Crystal & Space group & Case & Method & Remark & E_g at the highest stress reached in r2SCAN (highest filled to lowest empty state, 0 if the impurity supplies carriers) [eV] \\
\hline
Si & Fd-3m, cubic & periodically ordered alloy containing 1 Mg_Si per 16 Si lattice sites, neutral Si15Mg cell of symmetry F-43m, in shear on (111) along [11-2], other stresses relaxed & HSE06 on r²SCAN geometries & on a coarse k-mesh that may miss the band edges & 0.00 \\